Relaxed structures from a DFT study of the aqueous cleavage of the Ta-N bond of TaO(OH)2-NHTaO(OH)2 (a cluster model of the oxidised surface of a nitride of Ta) by H2O2 (keeping its O-O bond); 3 further explicit waters

They can include metastable forms and fragments. Learned potentials proposed many of the starting structures.

An intermediate (13 H, 1 N, 11 O and 2 Ta atoms, singlet), relaxed in B3LYP-D4 in a continuum of water:
27
pbc="F F F"
O 1.784 -1.203 0.946
Ta 0.377 -1.761 0.006
O -0.428 -2.947 1.312
O 0.557 -0.404 -1.724
N -0.916 -0.075 0.51
Ta -0.186 2.073 0.915
O 0.587 3.846 1.219
O -1.737 2.416 2.025
O 0.852 1.13 2.247
O 2.664 1.265 -0.045
O 1.348 1.662 -0.501
O -1.084 2.412 -0.783
O 1.2 -3.04 -1.228
O -1.606 -2.304 -1.251
H -1.241 -3.445 1.137
H 0.897 0.505 -1.386
H 1.161 -0.711 -2.419
H -2.603 2.74 1.737
H 1.244 0.246 2.091
H 2.501 0.358 0.314
H -1.348 -0.354 1.398
H -1.696 -0.013 -0.15
H -1.128 1.862 -1.578
H 0.78 -3.317 -2.055
H 1.432 4.122 0.836
H -1.707 -1.82 -2.088
H -1.703 -3.243 -1.482

An intermediate (13 H, 1 N, 11 O and 2 Ta atoms, singlet), relaxed in B3LYP-D4 in a continuum of water:
27
pbc="F F F"
O 1.72 -1.12 0.945
Ta 0.377 -1.697 -0.094
O -0.588 -2.794 1.212
O 0.56 -0.463 -1.741
N -0.972 0.004 0.413
Ta -0.34 2.108 0.893
O 0.643 3.777 1.042
O -1.156 2.466 -0.831
O 0.723 1.154 2.187
O 2.656 1.214 -0.117
O 1.362 1.614 -0.602
O -1.853 2.565 1.969
O 1.28 -3.119 -1.107
O -1.552 -2.322 -1.404
H -1.456 -3.196 1.07
H 1.068 0.824 -1.217
H 1.107 -0.82 -2.456
H -1.227 1.924 -1.629
H 1.119 0.272 2.016
H 2.457 0.348 0.337
H -1.433 -0.301 1.277
H -1.72 0.047 -0.284
H -1.893 2.457 2.933
H 0.875 -3.543 -1.878
H 1.555 3.96 0.775
H -1.479 -2.11 -2.349
H -1.834 -3.25 -1.364

The products' complex (13 H, 1 N, 11 O and 2 Ta atoms, singlet), relaxed in B3LYP-D4 in a continuum of water:
27
pbc="F F F"
O -2.866 1.277 1.387
Ta -0.951 1.312 0.855
O -1.598 0.052 -0.55
O -0.141 0.023 2.013
N -1.604 2.961 -0.68
Ta 1.42 -2.692 -0.609
O 3.156 -2.914 -1.464
O 0.762 1.511 -0.174
O 0.106 -1.712 -1.586
O 1.893 -2.953 1.296
O 0.505 -2.417 1.155
O 0.843 -4.466 -1.072
O -0.703 2.833 2.034
O 2.255 -0.622 -0.313
H 2.975 -0.518 0.329
H 1.668 0.197 -0.244
H -0.047 -4.694 -1.382
H 0.892 2.034 -0.978
H -0.549 -1.044 -1.234
H -3.168 1.923 2.042
H -0.971 3.766 -0.699
H -2.533 3.329 -0.454
H -2.537 -0.146 -0.679
H -1.265 3.586 2.262
H 3.936 -2.35 -1.359
H -1.658 2.606 -1.639
H 0.178 -0.881 1.743

The reactants' complex (13 H, 1 N, 11 O and 2 Ta atoms, singlet), relaxed in B3LYP-D4 in a continuum of water:
27
pbc="F F F"
O -1.365 -1.075 0.438
Ta -1.468 1.159 0.303
O -1.992 1.061 2.158
O -1.566 3.084 0.286
N 0.621 0.964 1.159
Ta 2.037 -0.546 0.42
O 1.98 -1.971 -0.952
O -0.441 1.055 -1.362
O 0.906 -1.704 1.63
O -0.616 -1.155 -2.907
O -0.536 -2.175 -1.892
O 3.539 -0.42 1.323
O -3.154 0.743 -0.532
O 2.236 0.809 -1.045
H -1.591 0.892 3.021
H 2.568 -2.741 -0.918
H 0.548 1.097 -1.4
H -0.626 -0.313 -2.372
H 0.936 -1.568 2.589
H -1.321 3.607 -0.493
H 0.544 0.874 2.176
H 1.035 1.89 1
H -1.189 -1.514 -0.436
H -3.565 -0.118 -0.7
H -0.628 -1.409 1.027
H 0.432 -2.183 -1.639
H 2.674 1.658 -0.882
